CsNaBeF4 [P63] by HSE06@PBE => computed min. direct gap 8.636 eV
LiInHf2O6 [#146], uniaxial [0001] strain of +1% by PBEsol => computed min. direct gap 4.108 eV